First-principles data

| crystal | space group | functional | result |
|---|---|---|---|
| Rb2KSbS4 | I-42m | r²SCAN+rVV10 | hole mass (in the ab plane) 2.4 m_e; hole mass (along c) 2.0 m_e |
| KBaOF | R3m | r²SCAN | hole mass (in the ab plane) 3.6 m_e |